DFT results

Sn segregated at the Σ7 (321)[-111] symmetric tilt grain boundary in fcc Ir, on the most open Ir site of the GB, 1 solute/0.83 nm² | r²SCAN (remark: this method missed its lab check) | impurity segregation energy with respect to the substitutional position in bulk Ir (negative = attractive) -0.79 eV
indium at the coincidence-lattice interface of iridium (111) with the titanium-terminated (111) face of TiN, one solute atom per 1.02 nm², with TiN strained 0.8% and 0.8% to fit a 16:13 surface-cell match at 13.9° rotation | PBEsol (remark: not checked against measurements; an idealized interface, with no sites tried inside the TiN) | segregation energy at the most stable site, relative to a substitutional site in bulk Ir (negative = favorable segregation) -0.39 eV
Co at the Ir(111)/TaN(0001) coincidence interface with N-terminated WC-type TaN, one solute atom per 1.02 nm², with TaN strained 2.7% and 2.7% to fit a 16:13 surface-cell match at 13.9° rotation | PBEsol (remark: not checked against measurements; an idealized interface, with no sites tried inside the TaN) | segregation energy at the most stable site, relative to a substitutional site in bulk Ir (negative = favorable segregation) -0.69 eV